First-principles data

| Formula | Case | Theory | Remark | Activation energy from the adsorbed state [eV] | Transition-state energy relative to the separated reactants [eV] | Reverse activation energy from the adsorbed products [eV] | Overall activation energy, largest rise from any state to a later one, with desorption included [eV] |
|---|---|---|---|---|---|---|---|
| α-cristobalite SiO2(101) terminated by 4.9 non-geminal single silanol groups per nm² | reaction O-Cu(dmap)* + H2 → O-CuH* + Hdmap (co-reactant's ligand exchange; following O-H* + Cu(dmap)2 → O-Cu(dmap)* + Hdmap; the grafted Cu is bonded to one O and one OH of the surface; dmap = 1-dimethylamino-2-propoxo), 1.63 nm² surface cell | HSE06-D3(BJ)//r2SCAN+rVV10 | r2SCAN+rVV10 missed its lab check on barriers; the reference surface relaxed to a lower form | 1.17 | 1.10 | 0.80 | 1.91 |